Computed values

hexagonal AcMn2H6 (space group P6/mmm, hexagonal) by r2SCAN -> electronic density of states N(E_F) with SO coupling 0.32 per eV per atom